Simulation summary

r2SCAN meta-GGA predicts that monoclinic Al1 In1 Zn1 (P2₁/m, #11) has a mean net atomic charge of Zn from Bader analysis of -0.67 e, a mean net atomic charge of In from Bader analysis of -0.06 e and a mean net atomic charge of Al from Bader analysis of 0.73 e.

r2SCAN meta-GGA predicts that Ca2Al3Ge (Pmm2) has a mean net atomic charge of Ca from Bader analysis of 1.38 e and a mean net atomic charge of Ge from Bader analysis of -2.39 e.

r2SCAN meta-GGA gives orthorhombic Ca2 Ge5 Pt3 (Ibam, #72) a mean net atomic charge of Ca from Bader analysis of 1.43 e, a mean net atomic charge of Pt from Bader analysis of -1.15 e and a mean net atomic charge of Ge from Bader analysis of 0.11 e.

r2SCAN meta-GGA gives LiEu2Al(CN2)4 (C2/c) a mean net atomic charge of Li from Bader analysis of 0.90 e, a mean net atomic charge of Eu from Bader analysis of 1.62 e, a mean net atomic charge of Al from Bader analysis of 2.52 e, a mean net atomic charge of C from Bader analysis of 1.77 e and a mean net atomic charge of N from Bader analysis of -1.72 e.

r2SCAN+U+rVV10 gives triclinic Cl13 Mo6 Na1 (P1̄, #2) a mean net atomic charge of Na from Bader analysis of 0.89 e, a mean net atomic charge of Mo from Bader analysis of 1.13 e and a mean net atomic charge of Cl from Bader analysis of -0.59 e.

r2SCAN+rVV10 gives (NH4)3P3O6N3H3·H2O (P21) a mean net atomic charge of P from Bader analysis of 3.76 e, a mean net atomic charge of O from Bader analysis of -1.50 e, a mean net atomic charge of N from Bader analysis of -1.61 e and a mean net atomic charge of H from Bader analysis of 0.52 e.

r2SCAN+U gives trigonal Cr1 O6 Ta1 Y1 (P3̄1c, #163) a mean net atomic charge of Y from Bader analysis of 2.35 e, a mean net atomic charge of Cr from Bader analysis of 2.10 e, a mean net atomic charge of Ta from Bader analysis of 3.01 e and a mean net atomic charge of O from Bader analysis of -1.24 e.

r2SCAN+rVV10 predicts that orthorhombic Li1 P1 Ra1 (Pnma, #62) has a mean net atomic charge of Li from Bader analysis of 0.86 e, a mean net atomic charge of Ra from Bader analysis of 1.30 e and a mean net atomic charge of P from Bader analysis of -2.16 e.

r2SCAN meta-GGA gives Pd2CuBi (Fm-3m) a mean net atomic charge of Pd from Bader analysis of -0.36 e, a mean net atomic charge of Cu from Bader analysis of 0.20 e and a mean net atomic charge of Bi from Bader analysis of 0.52 e.

r2SCAN+rVV10 predicts that LaY3Bi4 (Cmmm) has a mean net atomic charge of La from Bader analysis of 1.53 e, a mean net atomic charge of Y from Bader analysis of 1.71 e and a mean net atomic charge of Bi from Bader analysis of -1.66 e.

r2SCAN meta-GGA gives hexagonal Dy1 Zn5 (P6/mmm, #191) a mean net atomic charge of Dy from Bader analysis of 1.53 e and a mean net atomic charge of Zn from Bader analysis of -0.31 e.

r2SCAN meta-GGA gives Sc2Zr4In3 (C2/m) a mean net atomic charge of Sc from Bader analysis of 1.28 e, a mean net atomic charge of Zr from Bader analysis of 0.40 e and a mean net atomic charge of In from Bader analysis of -1.38 e.

r2SCAN+rVV10 gives cubic Cl6 Fr2 Re1 (Fm3̄m, #225) a mean net atomic charge of Fr from Bader analysis of 0.89 e, a mean net atomic charge of Re from Bader analysis of 1.82 e and a mean net atomic charge of Cl from Bader analysis of -0.60 e.

r2SCAN+rVV10 predicts that tetragonal Ba1 Cl2 Cs2 I2 (I4/mmm, #139) has a mean net atomic charge of Cs from Bader analysis of 0.86 e, a mean net atomic charge of Ba from Bader analysis of 1.54 e, a mean net atomic charge of I from Bader analysis of -0.80 e and a mean net atomic charge of Cl from Bader analysis of -0.83 e.

r2SCAN meta-GGA gives 6H-perovskite Ba₃LaIr₂O₉ a mean net atomic charge of Ba from Bader analysis of 1.61 e, a mean net atomic charge of La from Bader analysis of 2.07 e, a mean net atomic charge of Ir from Bader analysis of 1.81 e and a mean net atomic charge of O from Bader analysis of -1.17 e.

r2SCAN meta-GGA predicts that tetragonal Mg4 Pt15 Zr1 (P4/mmm, #123) has a mean net atomic charge of Mg from Bader analysis of 1.66 e, a mean net atomic charge of Zr from Bader analysis of 1.95 e and a mean net atomic charge of Pt from Bader analysis of -0.57 e.